Relaxed structures from a DFT study of Ta on Si's site at the C core of the Lomer edge dislocation in SiC (F-43m)

They can include metastable forms and reference structures, such as a clean host or a free molecule. Learned potentials proposed many of the starting structures, and made any amorphous part.

The defect in the dipole's cell (C280Si279Ta, charge -1), relaxed in r2SCAN:
560
Lattice="15.3561 -15.482 -1.5404 15.3562 15.482 1.5401 0 0 12.3218" pbc="T T T"
Si 15.32 -13.815 0.002
C 16.973 -12.722 0.001
C 13.922 -12.646 0.002
Si 15.755 -9.39 0.003
Si 18.833 -9.442 0.002
Si 12.74 -9.316 0.001
Si 9.728 -9.206 0.001
C 20.433 -8.356 0.001
C 14.278 -8.264 0.001
C 17.318 -8.302 0.002
C 8.186 -8.197 0
C 11.27 -8.208 0
Si 6.648 -5.162 0
Si 9.726 -5.161 0
Si 12.737 -5.07 0
Si 15.735 -4.988 0.001
Si 18.821 -4.952 0.001
Si 21.957 -4.899 0.005
Si 25.108 -4.895 0.001
C 8.187 -4.178 0
C 5.177 -4.059 0.001
C 11.197 -4.06 0
C 14.165 -3.907 0
C 17.216 -3.861 0
C 20.337 -3.795 0.001
C 26.746 -3.798 0.005
C 23.525 -3.714 0.008
Si 7.04 -1.039 0.001
Si 9.34 -1.039 0
Si 4.181 -0.676 0.001
Si 12.201 -0.676 0
Si 1.129 -0.581 0.001
Si 15.252 -0.584 0
Si 18.352 -0.52 0.001
Si 28.738 -0.513 0.003
Si 21.541 -0.375 0.003
Si 25.525 -0.375 0.039
C 15.069 -14.902 1.541
Si 14.08 -11.559 1.541
Si 17.129 -11.629 1.541
C 18.762 -10.561 1.541
C 15.668 -10.486 1.541
C 12.679 -10.372 1.541
Si 8.186 -7.183 1.541
Si 11.273 -7.185 1.54
Si 14.29 -7.193 1.541
Si 17.329 -7.188 1.541
Si 20.434 -7.205 1.542
Si 23.541 -7.21 1.54
C 6.639 -6.178 1.541
C 9.733 -6.178 1.541
C 12.778 -6.119 1.54
C 15.789 -6.082 1.541
C 18.869 -6.076 1.541
C 21.984 -6.046 1.543
Si 8.188 -3.174 1.541
Si 5.251 -3.016 1.541
Si 11.127 -3.016 1.54
Si 14.044 -2.82 1.541
Si 17.097 -2.757 1.541
Si 20.251 -2.667 1.541
Si 26.834 -2.669 1.545
Si 23.528 -2.545 1.542
C 6.772 -2.049 1.541
C 9.604 -2.05 1.541
C 3.93 -1.758 1.541
C 12.448 -1.759 1.54
C 15.468 -1.671 1.54
C 18.563 -1.614 1.54
C 28.526 -1.609 1.539
C 21.772 -1.484 1.541
Si 6.24 1.436 1.541
Si 10.143 1.434 1.54
Si 3.053 1.6 1.542
Si 13.327 1.598 1.54
Si 16.412 1.662 1.54
Si 19.429 1.758 1.541
Si 27.656 1.765 1.544
Si 22.248 2.083 1.544
C 8.187 2.408 1.54
C 4.782 2.655 1.541
C 11.595 2.655 1.539
C 14.761 2.758 1.54
C 17.812 2.831 1.54
C 20.697 3.047 1.542
C 26.387 3.049 1.541
C 23.541 3.32 1.541
Si 6.624 5.942 1.541
Si 9.751 5.941 1.54
Si 12.899 6.037 1.54
Si 15.977 6.084 1.54
Si 18.987 6.163 1.541
Si 22 6.273 1.54
C 8.187 7.107 1.54
C 11.297 7.127 1.539
C 14.414 7.178 1.54
C 17.45 7.219 1.541
C 20.459 7.272 1.54
Si 18.994 10.41 1.541
Si 12.91 10.524 1.541
Si 15.996 10.493 1.54
C 14.513 11.625 1.539
C 17.566 11.576 1.541
C 25.316 -1.488 1.556
Si 24.832 2.088 1.552
Si 15.32 -13.815 3.08
C 16.973 -12.722 3.081
C 13.922 -12.646 3.081
Si 15.756 -9.39 3.079
Si 18.833 -9.442 3.081
Si 12.74 -9.316 3.08
Si 9.728 -9.206 3.08
C 20.432 -8.358 3.08
C 14.278 -8.264 3.081
C 17.318 -8.302 3.08
C 8.186 -8.197 3.081
C 11.27 -8.208 3.081
Si 6.648 -5.162 3.081
Si 9.727 -5.161 3.081
Si 12.737 -5.07 3.081
Si 15.735 -4.988 3.081
Si 18.823 -4.952 3.081
Si 21.962 -4.893 3.08
Si 25.116 -4.892 3.079
C 8.187 -4.178 3.081
C 5.177 -4.059 3.081
C 11.197 -4.06 3.081
C 14.166 -3.907 3.081
C 17.217 -3.861 3.081
C 20.34 -3.795 3.081
C 26.746 -3.796 3.079
C 23.539 -3.701 3.08
Si 7.04 -1.039 3.081
Si 9.34 -1.039 3.081
Si 4.179 -0.676 3.081
Si 12.202 -0.676 3.08
Si 1.127 -0.581 3.081
Si 15.252 -0.584 3.081
Si 18.354 -0.52 3.081
Si 28.734 -0.516 3.08
Si 21.545 -0.375 3.081
Si 25.538 -0.37 3.081
C 5.898 0.377 3.081
C 10.48 0.376 3.08
C 2.8 0.517 3.082
C 13.578 0.515 3.08
C 16.665 0.577 3.08
C 19.759 0.674 3.08
C 27.331 0.678 3.081
C 22.723 1.064 3.081
C 24.362 1.064 3.08
Si 8.188 3.578 3.08
Si 4.911 3.762 3.082
Si 11.467 3.762 3.08
Si 14.604 3.85 3.08
Si 17.651 3.916 3.08
Si 20.602 4.098 3.081
Si 26.481 4.104 3.081
Si 23.54 4.288 3.081
C 6.596 4.781 3.081
C 9.777 4.78 3.08
C 12.969 4.921 3.079
C 16.064 4.993 3.08
C 19.05 5.108 3.081
C 22.01 5.268 3.081
C 25.072 5.269 3.08
Si 11.293 8.277 3.08
Si 14.403 8.288 3.08
Si 17.439 8.287 3.081
Si 20.457 8.294 3.081
C 9.74 9.441 3.08
C 12.862 9.405 3.08
C 15.94 9.402 3.08
C 18.952 9.363 3.081
Si 14.635 12.726 3.08
Si 17.69 12.662 3.081
C 16.266 13.814 3.08
C 15.073 -14.898 4.623
Si 17.134 -11.626 4.62
Si 14.092 -11.547 4.613
C 18.765 -10.56 4.621
C 15.675 -10.48 4.617
C 12.68 -10.373 4.62
Si 8.186 -7.183 4.621
Si 11.273 -7.185 4.621
Si 14.29 -7.193 4.621
Si 17.329 -7.189 4.621
Si 20.434 -7.205 4.619
Si 23.541 -7.21 4.619
C 6.639 -6.178 4.621
C 9.734 -6.178 4.621
C 12.778 -6.119 4.621
C 15.789 -6.083 4.621
C 18.868 -6.077 4.621
C 21.984 -6.046 4.618
Si 8.188 -3.174 4.621
Si 5.25 -3.016 4.621
Si 11.127 -3.015 4.621
Si 14.044 -2.82 4.621
Si 17.097 -2.757 4.621
Si 20.251 -2.667 4.62
Si 26.833 -2.67 4.615
Si 23.529 -2.544 4.618
C 6.772 -2.049 4.621
C 9.604 -2.05 4.621
C 3.93 -1.758 4.621
C 12.448 -1.759 4.621
C 15.468 -1.671 4.621
C 18.563 -1.614 4.621
C 28.525 -1.61 4.62
C 21.773 -1.485 4.62
C 25.313 -1.488 4.604
Si 6.24 1.437 4.621
Si 10.143 1.434 4.62
Si 3.053 1.6 4.622
Si 13.327 1.598 4.62
Si 16.413 1.662 4.62
Si 19.43 1.758 4.62
Si 27.657 1.764 4.618
Si 22.248 2.083 4.618
Si 24.833 2.088 4.609
C 8.187 2.408 4.621
C 4.782 2.655 4.622
C 11.596 2.655 4.62
C 14.761 2.758 4.62
C 17.812 2.831 4.62
C 20.698 3.047 4.62
C 26.387 3.049 4.619
C 23.542 3.319 4.62
Si 6.624 5.942 4.621
Si 9.752 5.94 4.62
Si 12.899 6.036 4.62
Si 15.978 6.083 4.62
Si 18.987 6.163 4.62
Si 22 6.273 4.622
C 8.187 7.106 4.62
C 11.297 7.126 4.62
C 14.415 7.177 4.62
C 17.451 7.219 4.62
C 20.459 7.272 4.622
Si 18.994 10.41 4.621
Si 12.907 10.527 4.62
Si 15.996 10.493 4.621
C 14.514 11.624 4.62
C 17.566 11.577 4.621
Si 25.528 -0.375 6.122
C 24.354 1.058 6.144
Si 15.339 -13.806 6.158
C 16.983 -12.718 6.161
C 13.95 -12.623 6.15
Si 15.756 -9.391 6.16
Si 18.834 -9.442 6.161
Si 12.741 -9.317 6.161
Si 9.729 -9.207 6.161
C 20.433 -8.356 6.161
C 14.279 -8.265 6.161
C 17.319 -8.303 6.161
C 8.186 -8.197 6.162
C 11.27 -8.209 6.162
Si 6.648 -5.161 6.161
Si 9.727 -5.161 6.161
Si 12.737 -5.07 6.161
Si 15.735 -4.988 6.161
Si 18.821 -4.952 6.161
Si 21.957 -4.899 6.156
Si 25.109 -4.896 6.158
C 8.187 -4.178 6.161
C 5.177 -4.059 6.161
C 11.197 -4.06 6.161
C 14.166 -3.907 6.161
C 17.216 -3.861 6.161
C 20.338 -3.795 6.161
C 26.746 -3.801 6.154
C 23.526 -3.714 6.152
Si 7.04 -1.039 6.161
Si 9.34 -1.039 6.161
Si 4.181 -0.676 6.162
Si 12.201 -0.676 6.161
Si 1.129 -0.581 6.161
Si 15.252 -0.584 6.161
Si 18.352 -0.52 6.16
Si 28.738 -0.513 6.158
Si 21.542 -0.375 6.158
C 5.9 0.377 6.162
C 10.48 0.376 6.161
C 2.803 0.518 6.163
C 13.578 0.515 6.16
C 16.664 0.577 6.161
C 19.757 0.674 6.161
C 27.336 0.684 6.165
C 22.719 1.064 6.159
Si 8.189 3.579 6.161
Si 4.913 3.763 6.161
Si 11.467 3.762 6.16
Si 14.604 3.85 6.16
Si 17.65 3.916 6.16
Si 20.599 4.1 6.157
Si 26.481 4.104 6.157
Si 23.545 4.284 6.159
C 6.597 4.781 6.161
C 9.777 4.78 6.16
C 12.969 4.921 6.16
C 16.063 4.994 6.16
C 19.048 5.109 6.16
C 22.013 5.263 6.164
C 25.073 5.268 6.162
Si 11.293 8.277 6.159
Si 14.403 8.288 6.16
Si 17.44 8.286 6.161
Si 20.456 8.294 6.162
C 9.74 9.441 6.159
C 12.863 9.404 6.159
C 15.941 9.401 6.161
C 18.952 9.363 6.161
Si 14.634 12.726 6.161
Si 17.69 12.662 6.161
C 16.266 13.814 6.162
C 25.259 -1.546 7.616
C 15.111 -14.891 7.703
Si 17.136 -11.625 7.702
Si 14.093 -11.548 7.702
C 18.766 -10.559 7.702
C 15.676 -10.481 7.702
C 12.679 -10.376 7.702
Si 8.186 -7.183 7.701
Si 11.274 -7.185 7.701
Si 14.29 -7.194 7.701
Si 17.329 -7.19 7.702
Si 20.434 -7.204 7.701
Si 23.54 -7.209 7.7
C 6.639 -6.178 7.702
C 9.734 -6.178 7.701
C 12.778 -6.119 7.701
C 15.789 -6.083 7.702
C 18.868 -6.077 7.701
C 21.984 -6.044 7.7
Si 8.189 -3.174 7.701
Si 5.251 -3.016 7.701
Si 11.127 -3.016 7.701
Si 14.043 -2.82 7.701
Si 17.095 -2.757 7.701
Si 20.245 -2.668 7.702
Si 26.841 -2.685 7.691
Si 23.498 -2.563 7.684
C 9.605 -2.05 7.701
C 6.773 -2.049 7.702
C 3.932 -1.757 7.702
C 12.447 -1.759 7.701
C 15.467 -1.671 7.701
C 18.56 -1.613 7.701
C 28.529 -1.598 7.704
C 21.767 -1.482 7.701
Si 6.244 1.437 7.702
Si 10.143 1.434 7.701
Si 3.062 1.602 7.701
Si 13.326 1.598 7.701
Si 16.41 1.663 7.701
Si 19.424 1.759 7.699
Si 27.707 1.804 7.681
Si 22.233 2.094 7.688
Si 24.84 2.074 7.662
C 8.187 2.408 7.701
C 4.787 2.656 7.702
C 11.595 2.655 7.7
C 14.76 2.759 7.7
C 17.809 2.831 7.701
C 26.39 3.043 7.701
C 20.689 3.053 7.696
C 23.549 3.306 7.706
Si 6.624 5.943 7.701
Si 9.751 5.941 7.701
Si 12.899 6.037 7.7
Si 15.977 6.084 7.701
Si 18.987 6.162 7.701
Si 22 6.272 7.702
C 8.187 7.107 7.7
C 11.297 7.127 7.7
C 14.414 7.178 7.7
C 17.451 7.218 7.701
C 20.459 7.272 7.702
Si 18.994 10.41 7.701
Si 12.91 10.523 7.698
Si 15.995 10.493 7.701
C 14.513 11.624 7.702
C 17.565 11.577 7.702
Si 15.339 -13.807 9.246
C 16.984 -12.718 9.244
Si 15.756 -9.39 9.244
Si 18.834 -9.441 9.243
Si 12.741 -9.317 9.242
Si 9.728 -9.207 9.241
C 20.433 -8.356 9.242
C 14.279 -8.265 9.242
C 17.318 -8.303 9.243
C 8.186 -8.197 9.241
C 11.27 -8.209 9.241
Si 6.648 -5.161 9.242
Si 9.727 -5.161 9.241
Si 12.737 -5.07 9.241
Si 15.735 -4.988 9.242
Si 18.821 -4.953 9.242
Si 21.956 -4.897 9.241
Si 25.107 -4.895 9.24
C 8.187 -4.178 9.242
C 5.177 -4.059 9.242
C 11.197 -4.06 9.241
C 14.165 -3.907 9.242
C 17.216 -3.861 9.241
C 20.336 -3.795 9.242
C 26.74 -3.797 9.239
C 23.529 -3.701 9.24
Si 7.043 -1.04 9.242
Si 9.341 -1.04 9.242
Si 4.189 -0.676 9.242
Si 12.201 -0.676 9.241
Si 1.152 -0.58 9.242
Si 15.249 -0.584 9.241
Si 18.344 -0.52 9.241
Si 28.798 -0.494 9.24
Si 21.51 -0.377 9.242
Ta 25.661 -0.359 9.246
C 5.905 0.377 9.242
C 10.479 0.376 9.241
C 2.815 0.519 9.243
C 13.576 0.516 9.241
C 16.66 0.577 9.241
C 19.745 0.675 9.241
C 27.485 0.786 9.24
C 24.217 1.009 9.241
C 22.654 1.097 9.242
Si 8.19 3.579 9.241
Si 4.915 3.763 9.242
Si 11.467 3.762 9.241
Si 14.603 3.85 9.241
Si 17.649 3.916 9.241
Si 20.599 4.099 9.242
Si 26.48 4.101 9.241
Si 23.545 4.282 9.241
C 6.598 4.782 9.242
C 9.777 4.781 9.241
C 12.968 4.921 9.24
C 16.063 4.994 9.241
C 19.049 5.108 9.242
C 22.014 5.261 9.242
C 25.073 5.265 9.241
Si 11.292 8.278 9.24
Si 14.403 8.288 9.24
Si 17.44 8.286 9.242
Si 20.456 8.294 9.242
C 9.738 9.442 9.24
C 12.861 9.405 9.24
C 15.94 9.401 9.241
C 18.952 9.363 9.242
Si 14.637 12.727 9.241
Si 17.692 12.662 9.241
C 16.269 13.816 9.243
C 13.95 -12.624 9.254
C 15.072 -14.899 10.782
Si 17.134 -11.626 10.785
Si 14.092 -11.548 10.791
C 18.765 -10.56 10.784
C 15.675 -10.48 10.787
C 12.68 -10.373 10.782
Si 8.186 -7.183 10.781
Si 11.273 -7.185 10.782
Si 14.29 -7.193 10.782
Si 17.329 -7.189 10.783
Si 20.434 -7.204 10.782
Si 23.54 -7.209 10.782
C 6.639 -6.178 10.782
C 9.734 -6.178 10.781
C 12.778 -6.119 10.782
C 15.789 -6.083 10.782
C 18.868 -6.077 10.782
C 21.984 -6.044 10.782
Si 8.189 -3.174 10.782
Si 5.251 -3.016 10.782
Si 11.127 -3.016 10.782
Si 14.043 -2.82 10.782
Si 17.095 -2.757 10.782
Si 20.245 -2.668 10.782
Si 26.839 -2.688 10.786
Si 23.496 -2.563 10.796
C 9.605 -2.05 10.782
C 6.773 -2.049 10.782
C 3.932 -1.757 10.782
C 12.447 -1.759 10.782
C 15.467 -1.671 10.782
C 18.56 -1.613 10.781
C 28.527 -1.597 10.776
C 21.766 -1.483 10.783
Si 6.244 1.437 10.783
Si 10.143 1.434 10.782
Si 3.062 1.602 10.783
Si 13.326 1.598 10.781
Si 16.41 1.663 10.782
Si 19.423 1.759 10.784
Si 27.706 1.805 10.801
Si 22.232 2.094 10.795
Si 24.838 2.075 10.822
C 8.187 2.408 10.782
C 4.787 2.656 10.783
C 11.595 2.655 10.781
C 14.76 2.759 10.781
C 17.809 2.831 10.782
C 26.389 3.043 10.782
C 20.689 3.053 10.787
C 23.548 3.307 10.778
Si 6.624 5.943 10.782
Si 9.751 5.941 10.781
Si 12.898 6.037 10.781
Si 15.977 6.084 10.781
Si 18.987 6.162 10.782
Si 22 6.272 10.781
C 8.187 7.107 10.781
C 11.297 7.128 10.781
C 14.414 7.178 10.781
C 17.451 7.218 10.782
C 20.459 7.272 10.781
Si 18.994 10.41 10.782
Si 12.907 10.523 10.78
Si 15.996 10.493 10.781
C 14.512 11.625 10.781
C 17.565 11.577 10.782
C 25.248 -1.547 10.867
C 5.9 0.377 12.323
C 10.479 0.376 12.322
C 2.803 0.517 12.323
C 13.578 0.515 12.321
C 16.664 0.577 12.321
C 19.757 0.674 12.322
C 27.335 0.684 12.318
C 22.718 1.065 12.324
C 24.352 1.059 12.338
Si 8.189 3.579 12.322
Si 4.913 3.763 12.324
Si 11.467 3.762 12.321
Si 14.604 3.85 12.322
Si 17.649 3.916 12.323
Si 20.598 4.1 12.326
Si 26.481 4.104 12.326
Si 23.544 4.285 12.324
C 6.597 4.782 12.323
C 9.777 4.78 12.321
C 12.968 4.921 12.321
C 16.063 4.994 12.322
C 19.048 5.109 12.324
C 22.013 5.263 12.319
C 25.073 5.268 12.321
Si 11.292 8.278 12.321
Si 14.402 8.289 12.321
Si 17.44 8.286 12.322
Si 20.456 8.294 12.322
C 9.738 9.442 12.321
C 12.861 9.406 12.322
C 15.94 9.401 12.321
C 18.952 9.363 12.322
Si 14.636 12.726 12.32
Si 17.691 12.661 12.322
C 16.269 13.816 12.321
